Computed values

| Formula | Space group | Case | Theory | Remark | Result | expt. |
|---|---|---|---|---|---|---|
| Po | Pm-3m | (311) surface, 5.0 Å film | LDA | - | calculated band gap 0.00 eV | bulk Po (Pm-3m): band gap 0 eV (metallic, no gap) |
| Nb2V2C3 | C2/m | - | SOGGA | doubtful: it includes the strain energy of another functional's geometry | formation enthalpy -0.65 eV per atom | - |
| SrGa₄O₇ | C2/c | Ca_Ga (site 2 of 2), sublattice concentration 1/8 | r2SCAN | - | ΔE_sub 1.16 eV | - |
| ScPt₄Al₃ | R3̄m | - | PBEsol | - | density of states N(E) averaged over approximately E_F ± 0.4 eV 0.339 states/eV per atom | - |
| In₄GaP₅ | I4̄ | (100)-oriented surface, 18.3-Å-thick slab | HSE03 | - | calculated band gap 1.54 eV | bulk Ga0.2In0.8P (alloy, F-43m): band gap 1.54 eV (single crystal, 300 K, direct, absorption) |
| CaAu₃Sn₃ | P2₁/m | (010)-oriented surface, 9.4-Å-thick slab | PET-MAD-S 1.6 (machine-learned potential) | - | surface energy 0.68 J/m² | - |
| RhBiS | P213 | Te substituting for Bi, 1 in 8 | r2SCAN | - | unit-cell parameter a 6.182 Å; avg. dopant–NN distance (4 neighbors) 2.601 Å; relative change in volume per atom -0.129 % | - |
| Ni₂GeSi | Pmc2₁ | (010)-oriented surface, 5.6-Å-thick slab | r2SCAN | - | surface energy 2.13 J/m² | - |
| NaHgF₃ | R3c | (112̄0)-oriented surface, 11.7-Å-thick slab | PBEsol | - | surface energy 0.28 J/m² | - |
| Ca₂Mg₂CuSe₅ | Imm2 | - | LDA | doubtful: it includes the strain energy of another functional's geometry | E_mix (ref. Mg₄CuSe₅ and Ca₄CuSe₅, both Immm) 23.36 meV/atom | - |
| Ca₃MgIn₄ | P4/mmm | (110)-oriented surface, 10.5-Å-thick slab | HSE06 | doubtful: it includes the strain energy of another functional's geometry | surface energy 0.57 J/m² | - |
| ZnInAsSe | R3m | (112̄0)-oriented surface, 12.5-Å-thick slab | r2SCAN | - | surface energy 0.45 J/m² | - |
| CaMnCl6 | C2 | sheet, 1 layer | HSE06 | - | maximum spin magnetic moment on a single atom 3.307 Bohr magnetons | - |
| Ti₂W | P2₁/m | (010)-oriented surface, 11.2-Å-thick slab | r2SCAN | - | surface energy 2.24 J/m² | - |
| CaNi₄Sn₂ | I4/mcm | (101)-oriented surface, 8.1-Å-thick slab | r²SCAN+rVV10+SOC | - | density of states N(E) averaged over approximately E_F ± 0.2 eV 0.692 states/eV per atom | - |
| Hf5C4N | C2/m | Zr substituting for Hf (site 1 of 3), 1 in 15 | r2SCAN | - | ΔE_sub 0.13 eV | - |
| K₂N₂O₅ | P1 | - | r2SCAN | - | unit-cell parameter a 4.494 Å; lattice parameter b 5.190 Å; unit cell dimension c 6.699 Å | - |
| Hf4Co2CuRh | P4/mmm | - | PBEsol | - | spin polarization ratio near the Fermi energy -4.38 %; maximum spin magnetic moment on a single atom 0.536 Bohr magnetons; E_mix (ref. Hf₂CoRh and Hf₂CoCu, both P4/mmm) 4.089 meV/atom | - |
| Ta₂W₂Mo | R3̄m | (101̄1)-oriented surface, 11.3-Å-thick slab | LDA | doubtful: it includes the strain energy of another functional's geometry | surface energy 3.87 J/m² | - |
| Sc₆Sb₅Se | C2/m | - | PET-OMAD-S (machine-learned potential) | - | formation enthalpy -1.12 eV per atom | - |
| TiPd₄Al₃ | R3̄m | - | WC | - | density of states N(E) averaged over approximately E_F ± 0.2 eV 0.526 states/eV per atom | - |
| CsIBr₂ | R3̄m | (112̄0)-oriented surface, 6.4-Å-thick slab | HSE06 | - | electron affinity (EA) 3.79 eV | - |
| Cd4SnSe5 | I4/mmm | (100) surface, 6.0 Å film | HSE06 | doubtful | density of states N(E) averaged over approximately E_F ± 0.2 eV 0.217 states/eV per atom | - |
| Ca6SeTeS4 | C2 | - | PBEsol | - | modulus of rigidity (Hill average) 36.38 GPa; Young's modulus E in the Hill approximation 89.33 GPa; E_mix (ref. Ca₆SeTe₅ and Ca₆SeS₅, both C2/m) 30.53 meV/atom; Voigt-Reuss-Hill Poisson ratio ν_VRH 0.228; aggregate compressional wave velocity V_P 5.617 km s⁻¹; transverse elastic wave velocity in the polycrystal 3.336 km s⁻¹ | - |